Calculations on a (110) slab of tetragonal Zr3Mn2Zn (#123) (9.0 Å film) with MS1 yield an average DOS within approximately ±0.2 eV of the Fermi level of 0.885 states/eV per atom, a spin polarisation in the vicinity of the Fermi level of -45.63 % and a max. atomic spin moment m_s of 3.121 Bohr magnetons.

With HSE06 hybrid DFT, we obtain for the (11-20) surface of Ti4GeC2Bi (P-6m2) (7.9 Å film) (remark: doubtful) an average DOS within approximately ±0.2 eV of the Fermi level of 0.375 states/eV per atom.